Calculated properties

Ni2AgSn6 [C2/m], +1.5% biaxial strain in (001), no Poisson relaxation by r²SCAN => mean distance to the nearest neighbour 2.675 Å, shortest distance from Ni to its first shell of neighbours 2.616 Å, longest distance from Ni to its first shell of neighbours 2.860 Å
Ba2BiAsO6 [R-3], cell parameters taken from Ba2BiSbO6 by PBEsol (remark: doubtful) => mean distance to the nearest neighbour 2.159 Å
Co [Fm-3m], noncoplanar tetrahedral spin state by PBEsol => mean distance to the nearest neighbour 2.447 Å
SnCN2 [R-3m], cell parameters taken from ZnCN2 by r²SCAN => mean distance to the nearest neighbour 1.464 Å, mean distance from the Sn site to its 6 nearest neighbours 2.175 Å
Ba3LaCu4 [P4/mmm], cell parameters taken from Ba3LaAu4 by r²SCAN => mean distance to the nearest neighbour 3.185 Å, mean distance from the Cu site to its first shell of neighbours 3.257 Å
Ge7C [P-43m], +1.6% biaxial strain in (111), no Poisson relaxation by r²SCAN => mean distance to the nearest neighbour 2.251 Å, shortest distance from Ge to its first shell of neighbours 2.125 Å, longest distance from Ge to its first shell of neighbours 2.457 Å
Rb3MnO4 [I-42m], cell parameters taken from K3MnO4 by HSE06 => mean distance to the nearest neighbour 2.067 Å, mean distance from the Rb site to its 4 nearest neighbours 2.715 Å
Ga4TeS3 [Pm], shear strain of +2.25% between the [100] and [010] directions by HSE06+D3 => mean distance to the nearest neighbour 2.374 Å, shortest distance from Te to its first shell of neighbours 2.589 Å, longest distance from Te to its first shell of neighbours 2.611 Å
Nb2MoRu [P4/mmm], cell parameters taken from Nb2MoCo by r²SCAN => mean distance to the nearest neighbour 2.729 Å, mean distance from the Ru site to its 14 nearest neighbours 2.917 Å
CuSn2As3 [Cc], +4.5% shear strain between [100] and [010] by r²SCAN => mean distance to the nearest neighbour 2.458 Å, shortest distance from As to its first shell of neighbours 2.362 Å, longest distance from As to its first shell of neighbours 2.682 Å
Li4SnSiS6 [P1], +4.5% uniaxial deformation along [100], cell otherwise fixed by HSE06 => mean distance to the nearest neighbour 2.279 Å, shortest distance from S to its first shell of neighbours 2.081 Å, longest distance from S to its first shell of neighbours 2.685 Å
PdPt2AsTe [P21/m], cell parameters taken from PdNi2AsTe by r²SCAN => mean distance to the nearest neighbour 2.459 Å, mean distance from the Pt site to its first shell of neighbours 2.703 Å
CdSiO3 [R-3c], cell parameters taken from ZnSiO3 by PBEsol => mean distance to the nearest neighbour 1.840 Å, mean distance from the Cd site to its 3 nearest neighbours 2.137 Å
Ru2CuAl2Ga [I4/mmm], cell parameters taken from Fe2CuAl2Ga by PBEsol => mean distance to the nearest neighbour 2.467 Å, mean distance from the Ru site to its 14 nearest neighbours 2.663 Å
NiIrCu6 [P4/mmm], +2% biaxial strain in (001), no Poisson relaxation by r²SCAN => mean distance to the nearest neighbour 2.548 Å, shortest distance from Ni to its first shell of neighbours 2.530 Å, longest distance from Ni to its first shell of neighbours 2.631 Å
WIr5Pd2 [Fmmm], cell parameters taken from WPt5Pd2 by PBEsol => mean distance to the nearest neighbour 2.710 Å, mean distance from the Ir site to its 12 nearest neighbours 2.755 Å
LaCuGe [P-6m2], +1.5% biaxial strain in the (0001) plane, other dimensions held by r²SCAN => mean distance to the nearest neighbour 2.746 Å, shortest distance from La to its first shell of neighbours 3.269 Å, longest distance from La to its first shell of neighbours 3.269 Å
LaPtAu2 [C2/c], +2.4% uniaxial deformation along [100], cell otherwise fixed by r²SCAN => mean distance to the nearest neighbour 2.831 Å, shortest distance from Pt to its first shell of neighbours 2.763 Å, longest distance from Pt to its first shell of neighbours 3.190 Å
BaO6 [C2/c], shear strain of +3.6% between the [001] and [010] directions by r²SCAN => mean distance to the nearest neighbour 1.515 Å, shortest distance from Ba to its first shell of neighbours 2.732 Å, longest distance from Ba to its first shell of neighbours 2.989 Å
Ga2NSb [P3m1], shear strain of +4.5% between the [1-100] and [0001] directions by PBEsol => mean distance to the nearest neighbour 2.154 Å, shortest distance from N to its first shell of neighbours 1.950 Å, longest distance from N to its first shell of neighbours 2.101 Å
Cu2SnTe3 [Imm2], +1.5% biaxial strain in (010), no Poisson relaxation by r²SCAN => mean distance to the nearest neighbour 2.635 Å, shortest distance from Cu to its first shell of neighbours 2.598 Å, longest distance from Cu to its first shell of neighbours 2.613 Å
Ga4B3P7 [Imm2], on the lattice of Al4B3P7 by r²SCAN => mean distance to the nearest neighbour 2.112 Å, mean distance from the Ga site to its 4 nearest neighbours 2.329 Å
MgCd3S3Se [Pmmm], +1.5% biaxial strain in (100), no Poisson relaxation by HSE06 => mean distance to the nearest neighbour 2.729 Å, shortest distance from S to its first shell of neighbours 2.715 Å, longest distance from S to its first shell of neighbours 2.789 Å
MgCdHg2Se4 [P4mm], on the lattice of MgCdHg2S4 by r²SCAN => mean distance to the nearest neighbour 2.681 Å, mean distance from the Se site to its 6 nearest neighbours 2.729 Å